[r2SCAN+rVV10] BiTeF (R3m): density = 7.29 g/cc, cohesive energy Ec = 3.17 eV/atom
[r2SCAN+rVV10] Al2SnAs2 (P21/c): density = 4.44 g/cc, energy relative to competing phases = 65 meV atom⁻¹, cohesive energy Ec = 3.84 eV/atom, total DOS at the Fermi energy = 0.10 per eV per atom
[r2SCAN+U] TiO2 (P-3m1): density = 3.61 g/cc [experiment: TiO2 (rutile, P42/mnm): density 4.25 g/cm³ (from X-ray cell)]
[DFT-r2SCAN] Fe3H (I-4m2): density = 7.41 g/cc, energy relative to competing phases = 30 meV atom⁻¹, cohesive energy Ec = 4.05 eV/atom, total DOS at the Fermi energy = 0.36 per eV per atom
[r2SCAN+rVV10] SbAsSe4 (P21): density = 5.27 g/cc, energy relative to competing phases = 15 meV atom⁻¹, cohesive energy Ec = 2.94 eV/atom
[DFT-r2SCAN] KNaTc2O6 (Fm-3m): density = 5.15 g/cc, energy relative to competing phases = 23 meV atom⁻¹, cohesive energy Ec = 4.93 eV/atom, total DOS at the Fermi energy = 0.43 per eV per atom
[DFT-r2SCAN] ReMn2AlC (P4/mmm): density = 8.81 g/cc, energy relative to competing phases = 47 meV atom⁻¹, cohesive energy Ec = 5.16 eV/atom, total DOS at the Fermi energy = 0.22 per eV per atom
[r2SCAN+rVV10] V2O5 (P321): density = 2.49 g/cc, energy relative to competing phases = 97 meV atom⁻¹, cohesive energy Ec = 5.85 eV/atom [experiment: V2O5 (Pmmn): density 3.357 g/cm³; V2O5 (orthorhombic, Pmmn): cohesive energy 3802 kJ/mol (atomization energy at 0 K)]
[r2SCAN+rVV10] Zn2(CO3)S (Pna21): density = 3.93 g/cc, energy relative to competing phases = 117 meV atom⁻¹, cohesive energy Ec = 4.56 eV/atom
[r2SCAN+U] NiSi2O5 (P-1): density = 3.93 g/cc, energy relative to competing phases = 152 meV atom⁻¹
[DFT-r2SCAN] Ca2In2O5 (Pnma): density = 5.07 g/cc, energy relative to competing phases = 70 meV atom⁻¹, cohesive energy Ec = 4.98 eV/atom
[DFT-r2SCAN] Gd4O5 (Iba2): density = 7.34 g/cc, energy relative to competing phases = 45 meV atom⁻¹, cohesive energy Ec = 6.77 eV/atom
[DFT-r2SCAN] MgScZrN3 (P3m1): density = 4.87 g/cc, energy relative to competing phases = 27 meV atom⁻¹, cohesive energy Ec = 6.07 eV/atom
[r2SCAN+U+rVV10] Y2CoSnO6 (Pmc21): density = 5.67 g/cc, energy relative to competing phases = 67 meV atom⁻¹
[r2SCAN+rVV10] Y2ZrN2S2 (C2/m): density = 4.65 g/cc, energy relative to competing phases = 18 meV atom⁻¹, cohesive energy Ec = 6.52 eV/atom
[DFT-r2SCAN] Ti3W2B4C3 (P-6m2): density = 8.70 g/cc, cohesive energy Ec = 7.20 eV/atom, total DOS at the Fermi energy = 0.31 per eV per atom
[DFT-r2SCAN] Li4Ga3AlGe4 (P63mc): density = 4.47 g/cc, energy relative to competing phases = 21 meV atom⁻¹, cohesive energy Ec = 3.14 eV/atom, total DOS at the Fermi energy = 0.01 per eV per atom
[DFT-r2SCAN] Sr2YPSe6 (P-1): density = 4.59 g/cc, energy relative to competing phases = 123 meV atom⁻¹, cohesive energy Ec = 4.11 eV/atom
[DFT-r2SCAN] Zr2SiN4 (P21/m): density = 5.01 g/cc, energy relative to competing phases = 173 meV atom⁻¹, cohesive energy Ec = 6.49 eV/atom
[DFT-r2SCAN] Rh2Se3 (R-3): density = 7.44 g/cc, energy relative to competing phases = 45 meV atom⁻¹, cohesive energy Ec = 4.15 eV/atom, total DOS at the Fermi energy = 0.20 per eV per atom
[DFT-r2SCAN] FeRh2Al3 (P4/mmm): density = 7.31 g/cc, energy relative to competing phases = 22 meV atom⁻¹, cohesive energy Ec = 5.22 eV/atom, total DOS at the Fermi energy = 0.33 per eV per atom
[DFT-r2SCAN] Ir3Cu5 (P4/mmm): density = 14.78 g/cc, energy relative to competing phases = 32 meV atom⁻¹, cohesive energy Ec = 5.07 eV/atom, total DOS at the Fermi energy = 0.50 per eV per atom
[DFT-r2SCAN] BaIrTe3 (Cmcm): density = 8.00 g/cc, energy relative to competing phases = 244 meV atom⁻¹, cohesive energy Ec = 4.01 eV/atom, total DOS at the Fermi energy = 0.53 per eV per atom
[DFT-r2SCAN] KBaBi2MnFe3O10 (Pmm2): density = 6.81 g/cc, energy relative to competing phases = 55 meV atom⁻¹, cohesive energy Ec = 4.74 eV/atom
[r2SCAN+rVV10] Ta4SnAs5 (Pmm2): density = 10.96 g/cc, energy relative to competing phases = 166 meV atom⁻¹, cohesive energy Ec = 5.61 eV/atom, total DOS at the Fermi energy = 0.34 per eV per atom
[r2SCAN+rVV10] Be3Al2C3 (P63/mmc): density = 2.75 g/cc, energy relative to competing phases = 88 meV atom⁻¹, cohesive energy Ec = 5.46 eV/atom
[DFT-r2SCAN] NbMnSi (P-62m): density = 6.78 g/cc, energy relative to competing phases = 11 meV atom⁻¹, cohesive energy Ec = 5.38 eV/atom, total DOS at the Fermi energy = 0.56 per eV per atom
[DFT-r2SCAN] TaMo2C2 (C2/m): density = 10.93 g/cc, energy relative to competing phases = 99 meV atom⁻¹, cohesive energy Ec = 7.14 eV/atom, total DOS at the Fermi energy = 0.46 per eV per atom
[r2SCAN+rVV10] SnW2Se6 (R-3m): density = 7.47 g/cc, energy relative to competing phases = 148 meV atom⁻¹, cohesive energy Ec = 4.46 eV/atom
[DFT-HSE06] SrLa2Re4O12 (Pmm2): density = 8.88 g/cc, energy relative to competing phases = 99 meV atom⁻¹
[DFT-r2SCAN] ZrTi2Mn3 (R3m): density = 5.97 g/cc, energy relative to competing phases = 33 meV atom⁻¹, cohesive energy Ec = 4.22 eV/atom, total DOS at the Fermi energy = 0.95 per eV per atom
[DFT-r2SCAN] Zr2Mn5Sn3 (P4mm): density = 6.87 g/cc, energy relative to competing phases = 109 meV atom⁻¹, cohesive energy Ec = 3.90 eV/atom, total DOS at the Fermi energy = 0.40 per eV per atom